Calculated properties

When the reaction Ni(CH3N(CH3)CH2C(CH3)O)* → Ni* + CH3N(CH3)CH2C(CH3)O* on Ni/Si-terminated NiSi(010) (axes b < a < c) is calculated with rev-vdW-DF2 (remark: the barrier may be too low, as DFT didn't follow the whole path), the breaking Ni-N bond distance at the TS is 2.76 Å, the magnitude of the imaginary frequency at the transition state in the rigid-slab approximation is 33 cm^-1, the net Bader charge of the adsorbate at the transition state is -1.64 e and the E_ZPE(TS) − E_ZPE(IS) is -0.02 eV.
We ran r²SCAN on HSE06 geometries on Ga-site B complexed with Ga-site Fe in wurtzite GaN (space group P6₃mc) (charge 0, spin 5/2, about C1 symmetry, nucleus: Ga with 4 N at 1.95 to 1.96 Å, 3.22 Å from the atom with the most spin) and found that its nuclear quadrupole coupling constant (NQCC) of gallium-69 is -2.12 MHz and its Voronoi spin population of the atom is 0.011 electrons.